Computed values

An O atom (bonded to 1 In, 1 Ga and 1 Zn; 3.62 Å from the defect) at interstitial H (charge -1; as H on metal; nearest metals In at 1.8 Å, Ga at 3.0 Å, Ga at 3.0 Å, In at 3.0 Å and Zn at 3.1 Å) in reduced-density amorphous InGaZnO$_4$ (ρ = 4.75 g cm⁻³) was studied in r2SCAN meta-GGA (remark: not checked against measurements; a learned potential made the glass; usually not the lowest form at this charge; without the cell's charged background, about 0.2 eV higher per unit of positive charge; with the core hole its sign may differ), where its initial-state O 1s binding-energy shift (relative to its element's mean in the defect-free film) equals -0.53 eV and its initial-state O 1s binding-energy shift (relative to the same atom without the defect) equals -0.20 eV.